Simulation summary

compound; symmetry; functional; bulk modulus [GPa]
Ca₂Ag₄Al₅; #69; r²SCAN; 71